Calculated properties

We ran rVV10 on a two-dimensional crystal of BiSb3Se4Te2 in No. 8 (N = 3 layers) and found that its cleavage energy Ecl is 0.4 J m⁻². When RhInBi in F-43m is calculated with PBEsol, the density of electronic states g(E) within roughly 0.2 eV on either side of the Fermi level is 0.435 states/eV per atom, the mean carrier speed at the Fermi energy is 7.400 10⁵ m/s, the Hill shear modulus is 27.90 GPa, the isotropic Young's modulus in the Voigt–Reuss–Hill (VRH) scheme is 76.64 GPa, the elastic tensor component C11 is 146.5 GPa and the elastic tensor component C12 is 78.44 GPa. We ran PBEsol+DMFT on a neutral O interstitial in CrPt3 in I4/mmm (32-atom cell) and found that its largest screened d-shell local moment in the paramagnetic phase is 3.118 μ_B and its largest instantaneous d-shell magnetic moment is 3.458 μ_B. We ran LDA on a neutral Al-on-Ge antisite in Fe2AlGe in P4/mmm (32-atom cell) (remark: doubtful) and found that its total spin moment per cell is 2.739 μ_B. We ran PBEsol on a thin (110)-oriented layer of platinum digermanide (PtGe2) (thickness ≈ 11 Å, Ni substituted for the outermost Pt) and found that its work function is 4.7 eV. When a neutral zinc vacancy defect (Vac_Zn) (site 1 of 2) in GeSb4Zn3 in No. 121 (32 atoms per supercell) is calculated with r²SCAN, the average displacement of first-nearest-neighbor atoms away from the defect site is -0.436 Å and the displacement d_max of the most displaced host atom is 0.462 Å. When cadmium incorporated on the indium sublattice (Cd_In) in InLaPdPt in No. 160 (substituted fraction x = 1/8) is calculated with SOGGA, the density of electronic states g(E) within roughly 0.4 eV on either side of the Fermi level is 0.498 states/eV per atom. When ordered Mg0.2Cd0.8S0.4Te0.6 in No. 160 is calculated with HSE06, the theoretical direct gap Eg,dir is 0.973 eV.